Task: estimate the PBEsol ΔSCF on r²SCAN+rVV10 geometries result for a Si atom (in H3OSi; bonded to 2 H and O, and to 2 O of the surface) of the adsorbed product of the step O-SiH2(NHtBu)* + H2O → O-SiH2(OH)* + tBuNH2 (earlier: SiH2(NHtBu)2 binds at O-H and loses NHtBu as tBuNH2) on hydroxylated m-HfO2(-111) slab with 2.3 singly coordinated and 2.3 bridge-bonded OH groups per nm² of surface (θ = 0.76 nm⁻²) (remark: its lab check passed, but had no case like this; the product may have lower forms).
Answer: E_B(Si 2p3/2) (adsorbate-free surface E_vac = 0, calibrated to one experimental line) 106.56 eV

Task: estimate the harmonic transition-state theory on r²SCAN+rVV10//rev-vdW-DF2 result for the reaction Ru(PhEt)(chd)* → Ru(PhEt)* + chd* on Ru(10-15) precovered with 1.2 PhEt per nm² (1.69 nm² cell, PhEt: ethylbenzene, chd: 1,3-cyclohexadiene) (remark: the same calculation in rev-vdW-DF2 missed its lab check on clean surfaces' barriers; close to its periodic image, so may depend on the cell's size; may be too fast, as any rise to the separated fragments isn't counted).
Answer: log10 of the probability of reaction per impinging gas molecule at 300 °C, provided the layer does not block it 0.0

Q: What does r²SCAN+rVV10 give for an N atom (in NH2; bonded to 2 H, and to C of the surface; accepting an H bond from O, donating an H bond to O) of reacted NH3 (split into CH5N (with CH3 from the slab, with no bond to the surface) and H (on O)) on low-cristobalite SiO2(101) covered with OCH3 at an areal density of 4.9 nm⁻² (θ = 0.61 nm⁻²) (remark: other products may be lower)?
A: The N-H bond length (min) is 1.01 Å, the longest N-H bond distance is 1.02 Å, the N–C bond length to the surface is 1.47 Å, the H···A distance as acceptor A in O–H···A is 1.61 Å, the H···O distance as donor D in D–H···O is 2.22 Å and the z − z(top heavy atom of the adsorbate-free surface) is 0.3 Å.

Task: estimate the r²SCAN molecular dynamics result for one impact of a neutral 25 eV Kr atom on Br-Si(100)(2×1) with one Si-Br bond on each dimer atom (normal incidence at 0 K, aimed 0.1 Å off the highest Si, the path missing an Br 2.1 Å above the top by 0.77 Å and a top-level Si by 0.10 Å, z measured downward from the host's highest atom, negative above it) (remark: one trajectory, not a mean).
Answer: PE gain (t = 59.9 fs) 3.11 eV, PE gain (t = 90.3 fs) 7.15 eV, PE gain (t = 215 fs) 16.78 eV, PE gain (t = 340.5 fs) 12.46 eV, PE gain (t = 424.5 fs) 12.19 eV and PE gain (t = 550.5 fs) 10.05 eV

Q: What does RPBE give for an individual aluminum atom adsorbed on the (111) surface of rhodium under an equibiaxial compressive strain of 3% (remark: the same calculation in r2SCAN+rVV10 missed its lab check on metal adatoms)?
A: The E_ad, free-atom reference (negative for exothermic adsorption) is -3.808 eV.

Q: What does rev-vdW-DF2 give for the band of the Hf-Cl stretch of Cl bonded to Hf (2 modes per cell) at the reacting site after the step HfCl4 → HfCl3* + Cl* on bare (111)-oriented Ir (1.0 nm² surface cell) (remark: the product may have lower forms)?
A: The mean bond distance of the stretching bonds is 2.340 Å.